DFT results

Calculations on a freestanding (-111)-oriented monoclinic ZrO2 (P21/c) thin film with a thickness of 6 cation layers (bare, defects per 44 Å²: 1 Be on Zr and 1 V_O, dopant position: cation layer 2 (surface = 1)) with LDA on r2SCAN+rVV10 geometries (remark: the same calculation in r2SCAN+rVV10 missed its lab check; includes a lasting rearrangement of the host; includes a move of the O vacancy to the surface) yield a segregation energy from the film's middle (negative if favorable) of -0.860 eV per Be.